Calculated properties

We ran PBEsol on r2SCAN geometries on the recoil ejection of GeH from the surface of (100)-oriented Si0.5Ge0.5 (2×1 surface reconstruction, termination of 1 H/dimer atom) (kick along the outward normal to the group GeH as a whole, which has 3 Ge-Si bonds to the surface and whose Ge lies 1.49 Å below the highest atom, 1.22 nm² cell at 0 K) (remark: not checked against measurements) and found that its frozen-atom removal energy (to take neutral GeH far away with every atom frozen) is 6.52 eV.
When Ti-O bond breaking by HF2⁻(aq) in TiO2 modeled as a TiF3-OTi(OH)3 cluster (3 further explicit waters, etchant at 1 mol/L, a path on which the metal first binds the new group) is calculated with ωB97M-V/SMD//B3LYP-D4 (remark: this method missed its lab check; the metal has fewer neighbors than in many solids, so may react far more easily than its film; the metal may hold too few waters; ωB97M-V's barriers on metals are below measured ones; forms with a further bridge, which can be much lower, were left out), the Gibbs energy barrier at 25 °C (largest rise from the reactants or any minimum reached first) is 70.2 kJ/mol and the log10 of the Eyring rate per bond in s⁻¹ (25 °C, 1 mol/L of etchant) is 0.5.
When monolayer SnGeSSe adopting the SnS structure, with Ge and Se located above Sn and S (in a form with the polar displacement along the diagonal, on its own relaxed lattice) is calculated with LDA (remark: not checked against measurements), the energy relative to the polar form is 3.66 meV per 4-atom cell.
We ran r2SCAN on interstitial Fe in ceria (CeO2) [Fm-3m] (remark: a lower state may be missing) and found that its local moment on the Fe atom (charge +2, in its PAW sphere) is 3.53 μB and its local moment on the Fe atom (charge +1, in its PAW sphere) is 3.10 μB.
When S on O's site next to a vacancy of Ga in β-Ga2O3 [C2/m] (on the Ga site with 4 O neighbours at a mean 1.84 Å and the O site with 3 Ga neighbours at a mean 1.91 Å, net spin 0 μB at charge -1 and 1 μB at charge -2, in a metastable form at charge -1) is calculated with HISS (remark: the same atoms are lower as another defect; one charge is never the lowest (negative U); this method missed its lab check), the transition level above valence band (-1/-2) is 3.30 eV and the transition level below conduction band (-1/-2) is 2.09 eV.
We ran r2SCAN ΔSCF on HSE06+D3(BJ) geometries on a Hf atom (bonded to 5 O at 2.03 to 2.27 Å and 1 S at 2.48 Å; 2.0 Å from the defect's centre; 2.2 Å into the amorphous HfO2 from the interface) at an O vacancy (charge 0; 1.1 Å into the amorphous HfO2 from the interface) in a stack of amorphous HfO2/monolayer MoS2 stack (remark: atoms' shifts narrowly missed their lab check; one small model of the interface; includes a wider rearrangement of the stack; atoms move off their sites; the frozen core made Hf's shifts 21% too large in test molecules) and found that its core-level Hf 4f binding-energy shift (relative to the same atom without the defect) is 0.10 eV.
When vacancy-assisted Mn migration in titanium disilicide [Cmcm, #63] (on Ti's site, paired with a vacancy of Ti, axes a < c < b) is calculated with RPBE on r2SCAN geometries, the magnetic moment of Mn (at the transition state) is 1.58 μB.
We ran RPBE//rev-vdW-DF2 on the reaction Ni(dmap)2* → Ni(dmap)* + dmap* on Ni/Si-terminated NiSi(111) precovered with 2.6 N(CH3)2 per nm² (1.54 nm² cell, dmap: 1-dimethylamino-2-propoxide) (remark: the layer rearranges into a higher form than its reference, and a lower one may exist; the reactant is unbound in this method, so this means little) and found that its activation barrier from the adsorbed reactant is 0.11 eV.
When Ir growth on Ir(100) by thermal ALD with sequential exposures to Ir(hexafluoroacetylacetonate)(CO)2 and NH3 (doses: 10 Pa for 2 s then 100 Pa for 10 s, with 5 s purges, hfac: hexafluoroacetylacetonate) is calculated with a mean-field microkinetic model on r2SCAN+rVV10//rev-vdW-DF2 (worse than guessing on published processes) (remark: this model missed its lab check; the model has no sink for the precursor's carbon, so any that stays limits growth; no growth of Ir, with solid C favoured; that may be false, as this functional puts deposition too far uphill), the net Ir growth per cycle (100 °C) is 0.00 atoms/nm², the net Ir growth per cycle (200 °C) is 0.0087 atoms/nm² and the net Ir growth per cycle (300 °C) is 0.0057 atoms/nm².
We ran r2SCAN+rVV10//rev-vdW-DF2 on atomic H on acac-precovered Ru(10-15) (2.4 acac/nm²) (1.69 nm² cell, acac: acetylacetonate) (remark: the same calculation in rev-vdW-DF2 missed its lab check on clean surfaces; the clean surface's cell may differ in width) and found that its change in adsorption energy from the clean surface (positive if weaker) is 0.13 eV.
We ran r2SCAN+rVV10 on the band of the symmetric N-C stretch of CH3 bonded to N (3 modes per cell) at the reacting site after the step N-H* + Hf(NMe2)4 → N-Hf(NMe2)3* + HNMe2 on (10-10) face of AlN whose topmost Al atoms each carry one NH2 and whose topmost N atoms each carry one H (0.9 nm² cell) (remark: not checked against measurements; noisy force constants; the product may have lower forms) and found that its infrared intensity (per cell, field normal to the surface) is 46 km/mol.
When α-quartz SiO2(10-10) with 7.6 vicinal silanols per nm², after adsorbing 0.8 HF per nm² (1.31 nm² cell) is calculated with r2SCAN+rVV10, the shift of the vacuum level from the unmodified surface (against the potential deep in the slab) is 0.00 eV.
We ran HSE06 on Ni at the Si position (Ni_{Si}) in sinoite (disilicon dinitride oxide) (net spin 5 μB at charge +1 and 4 μB at charge 0) (remark: the spin is unsure; such barriers missed their lab check, and real ones can be far lower) and found that its classical capture barrier from the configuration-coordinate curves (hole capture at charge 0) is 0.03 eV and its Marcus capture barrier (hole capture at charge 0) is 0.03 eV.
We ran PBEsol ΔSCF on r2SCAN geometries on In on Ga's site next to Sc on Ga's site in wurtzite GaN [P63mc] (charge 0, atom: N with 2 Ga at 1.92 Å, 1 Sc at 2.05 Å and 1 In at 2.10 Å, 2.1 Å from the defect) (remark: such values missed their lab check) and found that its core-level N 1s binding-energy shift (relative to the perfect crystal) is -0.47 eV.
When N on O's site in MgO [Fm-3m] (charge +4, Cs symmetry, local vibrational mode: the 2nd highest of 4, an asymmetric O-N-O stretch) is calculated with r2SCAN (remark: its lab check passed, but had no case like this), the isotope shift of the harmonic wavenumber (¹⁵N in place of ¹⁴N at the defect's N) is -14.3 cm-1.
When Si–C bond scission in Si(OH)3-CH3, a molecular model of low-k organosilicate glass, via acidic hydrolysis with H3O⁺ in water (4 further explicit waters, etchant at 1 mol/L, dissociative path) is calculated with PBE0-D3(BJ)/SMD//B3LYP-D4 (remark: this method missed its lab check; the change with temperature is unreliable; a structure keeps a stray imaginary mode; probably too high, as the hydronium must stay beside the bond), the log10 of the Eyring rate per bond in s⁻¹ (80 °C, 1 mol/L of etchant) is -12.2 and the log10 of the Eyring rate per bond in s⁻¹ (160 °C, 1 mol/L of etchant) is -9.2.
We ran RPBE on r2SCAN+rVV10 geometries on ferroelectric orthorhombic (Pca2_1) Hf0.5Zr0.5O2(001) sandwiched between short-circuited Si-terminated CoSi2(001) electrodes (8 cation planes thick, ordered alloy, fluorite-type CoSi2 strained to fit the film, abrupt single-domain model, polarization counted from cubic fluorite, with 1/2 O removed and 1/2 N added for each outermost cation at its top interface, polarized toward the top interface) (remark: not checked against measurements; the electrode is strained by up to 5.1%) and found that its out-of-plane electric field in the film (negative if it opposes the polarization) is 2.4 MV/cm.
When the band of the antisymmetric deformation of CH3 bonded to three Mo (the higher in wavenumber of 2 such; one mode per cell) at the reacting site before the step Me* → CH2* + H* (earlier: Me is adsorbed alone) on bare Mo(110) (1.1 nm² cell) is calculated with PBEsol (remark: not checked against measurements), the infrared intensity (per cell, field normal to the surface) is 0.0 km/mol.
When an O atom (bonded to 3 Ga; 3.41 Å from the defect) at an O vacancy (charge 0; the missing O was bonded to 3 Ga; nearest metals Ga at 1.5 Å, Ga at 1.6 Å, Ga at 2.8 Å, Ga at 3.1 Å and Ga at 3.7 Å) in amorphous oxide of Ga and Zn in the atomic ratio 5:1 is calculated with HSE06 on r2SCAN geometries (remark: such values missed their lab check; a learned potential made the glass), the quadrupole coupling C_Q of ¹⁷O is 4.99 MHz.
We ran rev-vdW-DF2 on r2SCAN+rVV10 geometries on the reaction Zn-O + H2 → Zn-H + H-O of one molecule with one Zn-O bond in amorphous-phase Zn2SiO4 (mean over 3 typical bonds) (remark: the same calculation in r2SCAN+rVV10 missed its lab check on reaction energies; a learned potential made the glass; the search is unsure in glasses with a metal; reducing the cations instead may be far more favourable) and found that its reaction energy (from the free gas and the empty glass, negative if favourable) is 1.54 eV.
When a shorted capacitor of polar (Pca21) Hf0.5Zr0.5O2 (001) between Ti-ended TiN(111) electrodes (8 cation planes thick, ordered alloy, rock-salt TiN strained to fit the film, abrupt single-domain model, polarization counted from cubic fluorite, with 1/2 H added for each outermost cation at its top interface, polarized toward the top interface) is calculated with r2SCAN+rVV10 (remark: not checked against measurements; the reference film became distorted at an interface), the shift of the top interface's electron barrier from the stoichiometric interface's is 1.08 eV.
We ran PBEsol ΔSCF on r2SCAN+rVV10 geometries on a W atom (in C5O5W; bonded to 5 C, and to 2 Pt of the surface) of the adsorbed product of the step W(CO)6 → W(CO)5* + CO* on uncovered (111) face of platinum (coverage 0.94 per nm²) (remark: its lab check passed, but had no case like this; the program warned about the relaxation's electronic state; its calibration, in a metal, may not carry over; the product may have lower forms; less sure for a transition metal in a compound) and found that its core-level W 4f7/2 binding energy (from the Fermi level, calibrated to one measured line) is 31.07 eV.
When C on O's site next to a vacancy of O in monoclinic HfO2 [P21/c] (on the O site with 4 Hf neighbours at a mean 2.20 Å and the O site with 3 Hf neighbours at a mean 2.08 Å, net spin 1 μB at charge +1 and 0 μB at charge 0) is calculated with DD-r2SCAN + one-dimensional multiphonon theory with HSE06 coupling (remark: one charge is never the lowest (negative U); the host also self-traps holes; from an extrapolated curve; such values missed their lab check badly, and real capture can be far faster), the direct multiphonon capture cross-section at 300 K (hole capture at charge 0) is 2.1e-24 cm².
When an unsupported (0001) nanosheet of 7 cation layers taken from the wurtzite polymorph of ZnO (P6_3mc) (2×2 cell, with 2 × (OH⁻ added on the positive face and H⁺ added on the negative face), doped with 1 Ga for Zn and 1 N for O per 36 Å² cell, dopants in the outermost cation layer at the polarization's positive face) is calculated with r2SCAN on r2SCAN+rVV10 geometries (remark: not checked against measurements; sensitive to the arrangement of H), the change on doping in the vacuum-level step (polarization's positive face minus polarization's negative face) is 1.08 eV.